Computed values

compound	case	method	remark	result
amorphous oxide of In and Ga in the atomic ratio 2:1	O atom (neighbours Ga at 1.86 Å (which has 4 O), In at 2.25 Å (5 O), In at 2.35 Å (6 O), In at 2.41 Å (6 O); 2.4 Å from the defect) at an O vacancy (charge 0; the missing O was bonded to 1 In and 2 Ga; nearest metals Ga at 1.7 Å, Ga at 2.0 Å, In at 2.4 Å, In at 2.9 Å and Ga at 3.7 Å), 1 eV broadening, energy scale calibrated to ZnO's measured peak	r2SCAN with a full core hole	such values missed their lab check; a learned potential made the glass; it may ionize in a larger cell	O K-edge XANES onset energy at σ = 0.25 Mb 531.20 eV; center of gravity of the O K-edge absorption from 528 to 548 eV 538.41 eV; energy position of peak 1 of 3 in the O K-edge X-ray absorption near-edge structure 532.9 eV; energy of the 2nd of 3 maxima in the oxygen K-edge X-ray absorption spectrum 539.9 eV; oxygen K-edge NEXAFS peak position (3rd peak out of 3) 547.2 eV
amorphous InGaZnO4 of low density (4.75 g/cm³)	O atom (neighbours Ga at 1.85 Å (which has 4 O), Ga at 1.88 Å (4 O), In at 2.20 Å (6 O)), defect-free, quenched sample 6, 1 eV broadening, energy scale calibrated to ZnO's measured peak	r2SCAN with a full core hole	such values missed their lab check; a learned potential made the glass	O K-edge XANES onset energy at σ = 0.25 Mb 532.30 eV; center of gravity of the O K-edge absorption from 528 to 548 eV 538.44 eV; energy position of peak 1 of 2 in the O K-edge X-ray absorption near-edge structure 535.5 eV; energy of the 2nd of 2 maxima in the oxygen K-edge X-ray absorption spectrum 539.3 eV
amorphous oxide of In and Ga in the atomic ratio 1:5	O atom (neighbours Ga at 1.84 Å (which has 4 O), Ga at 1.85 Å (5 O), Ga at 1.95 Å (5 O)), defect-free, quenched sample 2, 1 eV broadening, energy scale calibrated to ZnO's measured peak	r2SCAN with a full core hole	such values missed their lab check; a learned potential made the glass	O K-edge XANES onset energy at σ = 0.25 Mb 532.98 eV; center of gravity of the O K-edge absorption from 528 to 548 eV 538.99 eV; energy position of peak 1 of 3 in the O K-edge X-ray absorption near-edge structure 534.8 eV; energy of the 2nd of 3 maxima in the oxygen K-edge X-ray absorption spectrum 537.4 eV; oxygen K-edge NEXAFS peak position (3rd peak out of 3) 542.0 eV
a-In–Ga–Zn–O with cation ratio In:Ga:Zn = 3:2:1	hydroxyl's O at interstitial H (charge +1)	r2SCAN with a full core hole	such values missed their lab check; a learned potential made the glass; some sites include a lasting rearrangement of the glass	arithmetic mean of the oxygen K-edge onsets of 32 sites (defined at 0.25 Mb, 1 eV spectral broadening, energy axis calibrated with the measured ZnO peak) 533.47 eV; O K-edge onset (σ = 0.25 Mb, 1 eV broadening, calibrated to expt. ZnO peak, min. of 32 sites) 532.47 eV; maximum O K-edge absorption onset over 32 sites (cross-section threshold 0.25 Mb, 1 eV broadening, calibrated to the measured ZnO peak) 534.13 eV; variability (1 SD) of the O K-edge absorption threshold across 32 sites 0.35 eV; ⟨E<sub>onset</sub>⟩ of O K-edge XAS over the 3 sites bound to 1 Ga and 1 Zn (σ = 0.25 Mb, 1 eV smearing, energy scale set by the measured ZnO peak) 533.71 eV; site-averaged O K-edge XANES onset energy (4 sites with 2 In nearest neighbors, 0.25 Mb cross-section criterion, 1 eV broadening, energy scale aligned with the measured ZnO peak) 533.09 eV
a-In–Ga–Zn–O with cation ratio In:Ga:Zn = 2:1:3	O atom (neighbours Zn at 1.92 Å (which has 4 O), Ga at 2.07 Å (5 O), Zn at 2.24 Å (5 O), In at 2.30 Å (5 O), In at 2.34 Å (5 O); 2.88 Å from the defect) at an O vacancy (charge +2; the missing O was bonded to 3 In and 1 Zn; nearest metals In at 2.3 Å, In at 2.3 Å, In at 2.4 Å, Zn at 2.8 Å and Zn at 3.3 Å), 1 eV broadening, energy scale calibrated to ZnO's measured peak	r2SCAN with half a core hole	such values missed their lab check; a learned potential made the glass	O K-edge XANES onset energy at σ = 0.25 Mb 531.41 eV; center of gravity of the O K-edge absorption from 528 to 548 eV 538.71 eV; energy position of peak 1 of 4 in the O K-edge X-ray absorption near-edge structure 533.2 eV; energy of the 2nd of 4 maxima in the oxygen K-edge X-ray absorption spectrum 535.0 eV; oxygen K-edge NEXAFS peak position (3rd peak out of 4) 539.7 eV; O K-edge XAS peak position (4th of 4 peaks) 546.8 eV
amorphous In-Ga-Zn oxide (In:Ga:Zn = 1:1:2)	O atom (neighbours Zn at 1.89 Å (which has 4 O), Zn at 1.96 Å (4 O), In at 2.14 Å (5 O); 2.31 Å from the defect) at an O vacancy (charge +2; the missing O was bonded to 2 In and 2 Zn; nearest metals Zn at 2.3 Å, In at 2.3 Å, In at 2.3 Å, Zn at 2.8 Å and Zn at 3.2 Å), 1 eV broadening, energy scale calibrated to ZnO's measured peak	r2SCAN with half a core hole	such values missed their lab check; a learned potential made the glass	O K-edge XANES onset energy at σ = 0.25 Mb 530.92 eV; center of gravity of the O K-edge absorption from 528 to 548 eV 538.65 eV; energy position of peak 1 of 6 in the O K-edge X-ray absorption near-edge structure 533.1 eV; energy of the 2nd of 6 maxima in the oxygen K-edge X-ray absorption spectrum 535.0 eV; oxygen K-edge NEXAFS peak position (3rd peak out of 6) 537.0 eV; O K-edge XAS peak position (4th of 6 peaks) 539.8 eV